| formula | symmetry | case | functional | remark | maximum zone-center phonon frequency (no LO-TO splitting) [cm⁻¹] |
|---|---|---|---|---|---|
| MnIn | P6/mmm | -2% uniaxial strain along [11-20] | SevenNet-0 (machine-learned potential) | without LO-TO splitting | 242 |
| SrAgGa₂Sn | Imm2 | - | SevenNet-l3i5 (machine-learned potential) | without LO-TO splitting | 194 |
| Ti₃Co₂Cu | P4/mmm | (001) biaxial strain, ε = +3% | PBEsol | without LO-TO splitting | 288 |
| ordered BeSe₀.₄Te₀.₆ | I4̄m2 | - | PBEsol | without LO-TO splitting | 565 |
| HfSnPtSe₆ | R3 | +2.4% biaxial strain in (0001), no Poisson relaxation | HSE06+D3(BJ) | without LO-TO splitting | 232 |
| Ba₂ScTaO₆ | Fm3̄m | at the lattice parameters of Ba₂FeTaO₆ | HSE06 | without LO-TO splitting | 876 |
| Ta₂NbWMo₂ | Cmmm | - | PBEsol | without LO-TO splitting | 248 |
| Ge₃As₄ | I4̄3d | at the lattice parameters of Zr₃As₄ | r2SCAN | without LO-TO splitting | 296 |
| MgAg₂Cu | I4/mmm | (110) biaxial strain, ε = +1.2% | EAM (force field) | without LO-TO splitting | 307 |
| Ca3Bi2 | P-3m1 | - | PBEsol | without LO-TO splitting | 173 |
| ordered Sn₀.₁₂₅Ge₀.₆₂₅Si₀.₂₅ | Amm2 | - | MACE-MPA-0 (machine-learned potential) | without LO-TO splitting | 329 |
| TiIr5P | P4/mmm | on the lattice of TiPt5P | HISS | without LO-TO splitting | 325 |
| SnSi3O8 | P2/m | - | PBEsol | without LO-TO splitting | 917 |
| LiTl₄F₅ | I4/m | - | PBEsol | without LO-TO splitting | 419 |
| CdNbIr2 | P4/mmm | - | HSE06 | without LO-TO splitting | 227 |
| YCN2F | Cmcm | - | LDA | without LO-TO splitting | 2132 |